At the DFT (LDA) level, monoclinic In6AlGa3P10 [C2] (remark: doubtful: it includes the strain energy of another functional's geometry) shows an energy relative to the composition-weighted average of In3Ga2P5 and In3Al2P5 in their I-4m2 forms of 0.529 meV per atom.